Within PET-OMAD-S (machine-learned potential), ordered HfSi<sub>0.75</sub>Ge<sub>0.25</sub> [Pm-3m, cubic] is found to have a Hill-averaged shear modulus G<sub>H</sub> of 50.41 GPa, a VRH-averaged elastic modulus E of 133.0 GPa, a largest normal-mode wavenumber at the simulation cell's Brillouin-zone center of 346.4 cm-1, a ΔE<sub>mix</sub> vs. Fm-3m HfSi and Fm-3m HfGe of 2.736 meV per atom and a Poisson's ratio from the Hill-averaged bulk and shear moduli of 0.319.
Within DFT-PBEsol, lead substituting for magnesium (site 2 of 3) in CaMg<sub>5</sub>Pt<sub>6</sub> [Cmmm, orthorhombic] (1 of 15 replaced) is found to have a substitution energy E<sub>sub</sub> of 1.4 eV.
Within DFT-HSE06, a neutral Al-on-Ge antisite in La3RhAl3Ge2 [P31m] (27-atom cell, from the pure elements) (remark: doubtful: it includes the strain energy of another functional's geometry) is found to have a defect formation enthalpy ΔH<sub>f</sub> of 1.1 eV.
Phosphorus substituting for selenium (site 2 of 2) in ordered Sn<sub>3</sub>SbTe<sub>0.5</sub>Se<sub>1.5</sub> [P-1, triclinic] (1 of 9 replaced) was studied in DFT-HSE06 (remark: doubtful: the cells may differ in a second way, such as a distortion that only some of them made, so their differences needn't come from the stated change), where its DOS within ~0.4 eV of E<sub>F</sub> equals 0.313 states/eV per atom.
Within DFT-PBEsol, Ca2Pd4Ge3Si [P-4m2] is found to have a DOS within ~0.4 eV of E<sub>F</sub> of 0.459 states/eV per atom.
InGaF6 [R-3] was studied in r2SCAN+D3(BJ)-ATM, where its m<sub>e</sub>* equals 0.51 m_0.
A neutral hydrogen interstitial defect in ScIrAu<sub>2</sub> [P4/mmm, tetragonal] (32 atoms per supercell, pure elements as reference) was studied in DFT (LDA) (remark: doubtful: it includes the strain energy of another functional's geometry), where its defect formation enthalpy ΔH<sub>f</sub> equals 0.2 eV.
Within DFT-r2SCAN, the (110) MoRh<sub>4</sub>Pt<sub>4</sub> surface [I4/mmm, tetragonal] (11.5 Å thick) is found to have a calculated VBM–CBM gap of 0.0 eV.